Computed values

## Si0.5Ge0.5(100)-2×1 with 1 ML of H (one on every dimer atom), C atom (in C2H2; bonded to H and C, and to Si of the surface) of reacted C2H2 (inserted into a surface Ge-Si bond), coverage = 0.82/nm2
HSE06 ΔSCF on r2SCAN+rVV10 geometries results
remark: not checked against measurements; one random arrangement of the alloy; other products may be lower; less sure, as electrons probably drifted into a level that the hole pulls down
shift in carbon 1s binding energy from that of carbon bonded to hydrogen and carbon in C2H2 vapor: -2.95 eV